Fe3N2 (space group I4/mmm), +1.5% uniaxial strain along [100] | DFT (r2SCAN) (remark: not the ground state) | calculated band gap 0.00 eV
Ti2Nb2CN2 (space group Imm2, orthorhombic) | SevenNet-0 (machine-learned potential) | volume 11.8 Å³ per atom
Mo3TiCN3 (space group P3m1, trigonal) | rev-vdW-DF2 (remark: doubtful: it includes the strain energy of another functional's geometry) | formation energy -0.77 eV per atom
FeCrW2 (space group Fm-3m, cubic), constrained to the Ta2CrFe lattice | PBEsol+DMFT | largest lasting moment of a d shell in the paramagnet 1.626 μB | largest instantaneous moment of a d shell 2.200 μB